DFT results

At the PET-OMat-S (machine-learned potential) level, In3Ga2Sb4As (I-4m2) shows an elastic constant C44 of 28.94 GPa, a Poisson's ratio (Hill average) of 0.274, a Vickers hardness (empirical estimate) of 3.273 GPa, a longitudinal speed of sound in a polycrystal of 3.611 km/s, a transverse speed of sound in a polycrystal of 2.014 km/s and an elastic Debye temperature of 209.2 K. According to hybrid DFT (HSE06), Zr2CoZn (P4/mmm) (remark: not the ground state; doubtful) has an elastic constant C44 of -10.47 GPa. According to MACE-MPA-0 (machine-learned potential), Pt2NiAuAl6 (P3m1) has an elastic constant C44 of 70.05 GPa, a Poisson's ratio (Hill average) of 0.298, a longitudinal speed of sound in a polycrystal of 5.253 km/s, a transverse speed of sound in a polycrystal of 2.817 km/s and an elastic Debye temperature of 372.6 K. According to Stillinger-Weber (force field), Cd2Zn2Se3Te (P3m1) has an elastic constant C44 of 23.80 GPa, a Poisson's ratio (Hill average) of 0.301, a longitudinal speed of sound in a polycrystal of 4.134 km/s, a transverse speed of sound in a polycrystal of 2.206 km/s and an elastic Debye temperature of 246.3 K. According to MEAM (force field), CrFe3 (R-3m) has an elastic constant C44 of 74.66 GPa, a Poisson's ratio (Hill average) of 0.298, a longitudinal speed of sound in a polycrystal of 6.197 km/s, a transverse speed of sound in a polycrystal of 3.326 km/s and an elastic Debye temperature of 485.9 K. At the SevenNet-l3i5+D3(BJ) (machine-learned potential) level, KCdCO3Cl (P-6m2) shows an elastic constant C44 of 13.10 GPa, a Poisson's ratio (Hill average) of 0.339, a longitudinal speed of sound in a polycrystal of 4.496 km/s, a transverse speed of sound in a polycrystal of 2.220 km/s and an elastic Debye temperature of 290.8 K. At the MACE-MPA-0 (machine-learned potential) level, NiPdSi (P4/nmm) shows an elastic constant C44 of 39.71 GPa, a Poisson's ratio (Hill average) of 0.356, a longitudinal speed of sound in a polycrystal of 5.358 km/s, a transverse speed of sound in a polycrystal of 2.534 km/s and an elastic Debye temperature of 351.0 K. At the DFT (r2SCAN) level, Ca3Ag3As2Sb (P-62m) shows an elastic constant C44 of 40.76 GPa, a Poisson's ratio (Hill average) of 0.251, a longitudinal speed of sound in a polycrystal of 4.412 km/s, a transverse speed of sound in a polycrystal of 2.546 km/s and an elastic Debye temperature of 298.1 K.